formula, space group, theory, remark, enthalpy of formation [eV/atom], experiment
ScCu₄Sn, F4̄3m, r2SCAN-L, -, -0.18, -
MnP, Pnma, DFT (r2SCAN), doubtful, -0.55, formation enthalpy = -23 kcal/mol (298 K)
Ba₂SrAl₂SnSe₉, P3̄m1, optB88-vdW, doubtful: it includes the strain energy of another functional's geometry, -1.13, -
CSi₃, P4̄m2, SCAN+rVV10, -, 0.18, -
CeMnFeGe₂, I4̄m2, DFT (r2SCAN), doubtful, -0.48, -
Be₈HfTa₃, Fmmm, DFT (LDA), doubtful: it includes the strain energy of another functional's geometry, -0.16, -
CuMo7, P4/mmm, PET-MAD-S 1.6 (machine-learned potential), -, 0.14, -
ZrTiSn₂S₈, C2/m, DFT (PBEsol), -, -0.89, -
RhCu₄Al₅, C2/m, SCAN+rVV10, doubtful: it includes the strain energy of another functional's geometry, -0.47, -
Ge₃SnSe₂Te₂, P4mm, DFT (PBEsol), -, -0.20, -
C₁₂H₁₀I₂CdN₂O₄, P1̄, rVV10, -, -0.43, -
Co₃Pt₂Cu₂, C2/m, hybrid DFT (HSE06), doubtful: it includes the strain energy of another functional's geometry, -0.18, -
TaMo₂Se₄Te₂, P3m1, r2SCAN+D3(BJ), -, -0.55, -
CaMg₅Se₆, C2/m, r2SCAN-L, -, -1.49, -
Ga₅N₂Sb₃, Cm, optPBE-vdW, doubtful: it includes the strain energy of another functional's geometry, 0.06, -
WPt₆Sn, P4/mmm, DFT (PBEsol), -, -0.27, -
CsVCl6, R-3m, MS-B86bl, -, -1.22, -
Ca2V2O6F, P1, PBE+U, -, -2.99, -
YIr₂In, P6₃/mmc, DFT (LDA), doubtful: it includes the strain energy of another functional's geometry, -0.41, -
LiAgB₂S₄, I4̄, TM, doubtful: it includes the strain energy of another functional's geometry, -0.56, -
Sc₆In₂ON, P4/mmm, BLYP, -, -1.37, -
CsVBr₆, F4̄3m, DFT (LDA), -, -1.52, -
TiPdAu, I4mm, DFT (PBEsol), -, -0.63, -
Hf2IrRhPd2Ga2, P-4m2, DFT (r2SCAN), -, -0.82, -